Calculated properties

reaction in which water breaks the Si-H bond of aqueous SiH₂F-H, associative pathway in pure water, 3 extra explicit H2O
functional: ωB97M-V/SMD//B3LYP-D4
remark: this method missed its lab check
electronic energy of the reactant complex relative to the isolated reactants: -12.5 kJ mol⁻¹
first-intermediate (adduct) electronic energy relative to the free reactants: -23.1 kJ mol⁻¹
ΔE_elec of transition state TS2 (2-fold H transfer) vs. separated reactants: 21.8 kJ mol⁻¹
electronic energy of the adduct intermediate IM2 with respect to the separated reactants: 20.7 kJ mol⁻¹
electronic energy of the third transition state relative to the separated reactants (Si-H breaks and H transfer): 42.4 kJ/mol
Eel(product complex) − Eel(separated reactants): -84.2 kJ mol⁻¹